Simulation summary

Compound  Symmetry  Theory  Formation energy per atom [eV per atom]
C12H16CdN2Te8  C2/m  rVV10  0.19